Simulation summary

[DFT (r2SCAN)] Ti₄CoAg (110) surface (No. 123), slab thickness = 8.3 Å: density of states within about 0.2 eV of the Fermi level = 0.860 states/eV per atom, spin polarisation near the Fermi level = -5.09 %, largest spin moment on one atom = 1.277 μB
[hybrid DFT (HSE06)] ZrNbW₂N₄ (112̄0) surface (No. 187), slab thickness = 7.3 Å: density of states within about 0.2 eV of the Fermi level = 0.378 states/eV per atom